DFT results

[LDA] monoclinic Ga₂O₃, (1 0 0)-oriented surface, 11.9 Å thick layer (remark: doubtful: it includes the strain energy of another functional's geometry): surface energy = 0.8 J/m2